When SnGeSi2O8 (space group Pm) (+1.5% biaxial strain in the (001) plane) is calculated with r²SCAN+D3(BJ)-ATM, the harmonic mean of the directional hole effective masses is 1.377 m_e, the E_strain is 5.396 meV per atom and the avg. in-plane stress (+ = tension) is 6.286 GPa.
When Co2Ir (space group I4/mmm) is calculated with MACE-MPA-0 (machine-learned potential) (remark: not the ground state), the Voigt–Reuss–Hill shear modulus is 137.1 GPa, the Young's modulus (Voigt–Reuss–Hill average) is 348.6 GPa, the C11 is 459.2 GPa, the C12 is 108.1 GPa, the C13 is 195.5 GPa and the C33 is 372.4 GPa.
We ran PBEsol on NiSi2Ti (space group P4/mmm) (+0.75% biaxial strain in the (110) plane) and found that its lattice constant a is 3.775 Å, its length of lattice vector c is 3.523 Å, its density ρ is 5.383 g/cm³, its avg. NN distance r_NN is 2.582 Å, its shortest Si nearest-neighbour distance is 2.582 Å and its largest Si–ligand distance in the first coordination shell is 2.686 Å.
When ZnAl2ZrN4 (space group Pm) is calculated with PBEsol, the lattice constant a is 5.300 Å, the b is 3.279 Å, the length of lattice vector c is 5.499 Å, the density ρ is 4.633 g/cm³, the avg. NN distance r_NN is 1.924 Å and the lattice angle β of the conventional cell is 90.49 °.